Computed values

Zn2HgCdTe4 (P-42m) was studied in MS2, where its calculated energy band gap equals 0.61 eV.

TaLuP2 (P6_3/mmc) was studied in HSE06, where its E_f equals -1.26 eV per atom.

Within HSE06, Zn2Mg6N (Fm-3m) is found to have an atomic volume of 17.7 Å3/atom.

Within PET-OMat-S (machine-learned potential), BeOsGe (I4mm) is found to have an E_f of -0.18 eV per atom.

Bi4Se3O4 (Amm2) (-1.2% biaxial strain in the (010) plane) was studied in HSE06, where its calculated min. direct gap equals 1.744 eV, its energy relative to the unstrained structure equals 2.156 meV atom⁻¹ and its average of the two in-plane principal stresses (tension taken as positive) equals -1.484 GPa.

NiV2 (Fmmm) was studied in r2SCAN, where its b lattice parameter equals 3.840 angstrom, its unit-cell edge length c equals 11.71 angstrom, its ρ_calc equals 7.327 g/cm^3, its mean NN distance equals 2.489 angstrom, its minimum first-shell distance around V equals 2.489 angstrom and its distance from vanadium to the furthest atom in its first coordination sphere equals 2.826 angstrom.

Within r2SCAN, TiTaC (Cm) is found to have an E_f of -0.68 eV per atom.

ZnCdMg2Se4 (Cm) was studied in MACE-MPA-0 (machine-learned potential), where its atomic volume equals 27.1 Å3/atom.

Within MS-B86bl, W3Mo (Pm-3n) (remark: doubtful) is found to have a density of states within about 0.2 eV of the Fermi energy of 0.403 states/eV per atom.

Within r2SCAN, NiRh2MgC (P4/mmm) (-2.4% biaxial strain in the (110) plane) is found to have an atomic volume of 12.0 Å3/atom.

Na2RbLiS2 (P4mm) was studied in WC, where its conduction-band effective mass equals 0.31 m_e.

Within HSE06, Zn4Hg4S7Se (P3m1) is found to have a calculated min. direct gap of 0.694 eV.

Cu5Ti (Cmmm) (on the lattice of TiPt5) was studied in r2SCAN+rVV10, where its density of states within about 0.2 eV of the Fermi energy equals 0.799 states/eV per atom.

YScSe3 (P2_1/m) was studied in r2SCAN50, where its calculated min. direct gap equals 4.313 eV.

Co3TaTi4 (P4/mmm) (+1.6% uniaxial strain along [110]) was studied in EAM (force field) (remark: doubtful), where its lowest Γ-point phonon frequency excluding acoustic modes (imaginary reported as negative) equals 77.41 cm^-1.

Ga2In3As4Sb (R3m) was studied in optPBE-vdW, where its atomic volume equals 29.0 Å3/atom.

MgLiRbSe2 (I-4m2) was studied in GW (G0W0@HSE06), where its calculated min. direct gap equals 4.635 eV.

Co4AsP3SeS3 (R3) was studied in HSE06, where its calculated energy band gap equals 1.81 eV.

Pb5SrTe6 (C2/m) was studied in r2SCAN, where its atomic volume equals 35.5 Å3/atom.

Within PBEsol, TiAu2 (I4/mmm) (-1.2% biaxial strain in the (100) plane) is found to have a lowest Γ-point phonon frequency excluding acoustic modes (imaginary reported as negative) of 119.0 cm^-1.

AgNiTi (I4mm) was studied in HSE12s, where its atomic volume equals 14.5 Å3/atom.

NbTa2Hf3C6 (P-3m1) (on the lattice of Ti3Ta2NbC6) was studied in r2SCAN, where its mean NN distance equals 2.189 angstrom and its Hf-site bond length averaged over the 6 nearest neighbours equals 2.225 angstrom.

AlGa2InSb2As2 (Cm) (-3% uniaxial strain along [001]) was studied in PBE0+SOC, where its calculated min. direct gap equals 1.310 eV, its energy relative to the unstrained structure equals 7.358 meV atom⁻¹ and its uniaxial stress σ (positive in tension) equals -2.860 GPa.

CaRu2P2 (Fmmm) was studied in PBEsol+DMFT, where its maximum dynamically screened moment of a d shell in the paramagnetic state equals 0.046 μ_B, its instantaneous d-shell moment (maximum over sites) equals 1.413 μ_B and its mass enhancement m*/m equals 1.073.

Ru4WTi3 (Pmmm) was studied in r2SCAN, where its E_f equals -0.55 eV per atom.

Zn5Ca3O8 (P3m1) was studied in PBEsol, where its Debye temperature from elastic wave velocities equals 325.3 K.

ZnBa2AsSb (P2_1/m) was studied in PBEsol (remark: doubtful: the gap is so narrow that the bands may be inverted), where its conduction-band effective mass equals 0.25 m_e.

TaS4 (P4/mcc) was studied in PBEsol, where its bulk elastic modulus equals 75 GPa.

Zn3LaSi (P4mm) was studied in r2SCAN, where its ρ_calc equals 6.421 g/cm^3, its mean NN distance equals 2.642 angstrom, its lattice parameter a equals 4.150 angstrom, its unit-cell edge length c equals 5.454 angstrom and its mean radius of the first coordination shell around the zinc site equals 2.537 angstrom.

Within HSE06+BSE, thortveitite (scandium disilicate) is found to have a binding energy of the lowest Q = 0 exciton of 1.147 eV, a photon energy of the first optically allowed exciton resonance of 5.830 eV and a BSE refractive index at 589 nm of 1.871. Measurements on it find a refractive index of 1.803 (at 589 nm, greatest principal value).

Within rev-vdW-DF2, GaAsS4 (I-4) (at 1.5 GPa) is found to have an atomic volume of 22.1 Å3/atom.

wurtzite boron phosphide (-1.6% uniaxial strain along [0001]) was studied in PBEsol, where its energy relative to the unstrained structure equals 4.479 meV atom⁻¹ and its uniaxial stress σ (positive in tension) equals -7.724 GPa.